First-principles data

In₃N (Cmc2₁) | r2SCAN | volume 21.8 Å3/atom